Computed values

According to optB88-vdW//rev-vdW-DF2, the reaction CC(C)CHCHCC* → CCHCHC(C)C* + C* on Ru(10-15) (remark: the same calculation in rev-vdW-DF2 missed its lab check) has an activation energy from the adsorbed reactant of 1.61 eV.